Formula  Symmetry  Case  Functional  Remark  Result
Mg3HgZn4S8  No. 156  -  HSE06  -  calculated minimum vertical band gap 2.202 eV; directional harmonic mean hole mass ⟨1/m_h*⟩⁻¹ 0.615 m0
AlGa3Se2S2  Pm  -  r2SCAN  doubtful: it includes the strain energy of another functional's geometry  formation energy per atom -0.8 eV atom⁻¹
CaZn3W4O16  No. 3  -  r2SCAN  doubtful: two programs disagree under PBEsol  directional harmonic mean hole mass ⟨1/m_h*⟩⁻¹ 2.644 m0
Rb3VSe4  No. 217  -  LDA  -  mean atomic volume 32 Å^3/atom
ordered Mg0.75Zn0.25O  No. 129  -1.5% equibiaxial strain in (001)  HSE06+BSE  -  index of refraction at 589 nm (excitons included) 1.899
Fe3GaSi2  No. 191  -1.6% equibiaxial strain in (0001)  HSE03  -  net magnetic moment μ 0.0 Bohr magnetons per atom
YRuAl  No. 187  keeping the YRuGa lattice  HSE06  -  DOS near E_F (about ±0.2 eV) 0.504 states/eV per atom; average Fermi velocity 6.050 10⁵ m/s
BaMg3SnN4  No. 8  -  PBEsol  -  calculated energy band gap 1.3 eV
TiW2CN2  Amm2  -  LAK  -  DOS near E_F (about ±0.2 eV) 0.042 states/eV per atom
Y3Sc2GaN6  No. 123  -  PET-MAD-S 1.6 (machine-learned potential)  -  G_VRH 125.1 GPa; VRH-averaged elastic modulus E 298.8 GPa; c11 336.6 GPa; c12 73.51 GPa; c13 84.11 GPa; c33 309.8 GPa
InSiS3  No. 162  -  rVV10  -  formation energy per atom -0.7 eV atom⁻¹
LaCN2I  P21/m  -  HSE06  -  calculated energy band gap 3.2 eV
Al4GeO8  No. 12  -  r2SCAN+D3(BJ)-ATM  -  mean high-frequency relative permittivity 3.028; long-wavelength refractive index n_∞ averaged over polarisation directions 1.740
CaLaAu4  No. 44  -  LDA (VWN)  -  DOS near E_F (about ±0.2 eV) 0.563 states/eV per atom
Mg4NiRh  No. 65  -  HISS  -  Debye temperature from elastic wave velocities 423.0 K
Ra2AuInO4  No. 123  +1.5% equibiaxial strain in (110)  HSE06  -  mean atomic volume 19 Å^3/atom